Pd substituting for Rh in Y4Rh (space group I-42d) (1 in 6) was studied in HSE06 (remark: doubtful), where its average DOS within approximately ±0.4 eV of the Fermi level equals 0.802 states/eV per atom and its maximum site-projected spin moment equals 0.088 μB. Within WC, tetragonal Ni6 Si1 V1 (space group P4/mmm, tetragonal) (remark: doubtful: the average over energy may be far from the value at the Fermi level itself, and can even change the other way) is found to have an average DOS within approximately ±0.4 eV of the Fermi level of 0.851 states/eV per atom. Within HSE06, a neutral Pd vacancy (site 3 of 3) in Ba2ScPd4Sn3 (space group P-4m2) (30-atom cell) is found to have an average DOS within approximately ±0.4 eV of the Fermi level of 0.504 states/eV per atom. The P_O defect (site 1 of 2) in rhombohedral Fe1 Mn2 Mo1 O6 (space group R3, rhombohedral) (1/24 substitution) was studied in r²SCAN (remark: doubtful: the cell isn't fully relaxed), where its average DOS within approximately ±0.4 eV of the Fermi level equals 0.310 states/eV per atom, its spin polarization near E_F equals -51.76 %, its total spin moment m_s of the cell equals 42.79 μB and its maximum site-projected spin moment equals 4.105 μB.